Computed values

Calculations on Fr2TeCl6 in Fm-3m (+1.6% biaxial strain in the (110) plane) with r2SCAN yield a V/N of 34.6 Å^3/atom.
With r²SCAN+SOC, we obtain for Ir4CuAuZn6 in C2/m (Immm order) a V/N of 13.7 Å^3/atom.